DFT results

[SevenNet-0 (machine-learned potential)] ScInAlN3 (P3m1, #156), C_N defect (next to 3 Al and 3 Sc), 1 in every 12 substituted: substitution energy = 2.19 eV
[PBE+D3(BJ)] Cd2ZnTe3(11-20) surface (P3m1, #156), slab thickness = 6.7 Å: calculated electronic band gap = 1.64 eV